According to DFT-r2SCAN, hexagonal titanium zinc aluminum silicide (Ti$_3$ZnAl$_3$Si$_2$) [P-62m, #189] (on the lattice of Sc3ZnAl3Si2) has a mean nearest-neighbour (NN) spacing of 2.612 angstrom and a mean Ti-site bond distance (CN = 11) of 2.951 angstrom. According to revM06, tetragonal sodium aluminum telluride (NaAlTe$_2$) [I-42d, #122] (on the lattice of AgAlTe2) has a theoretical minimum direct band gap of 4.674 eV.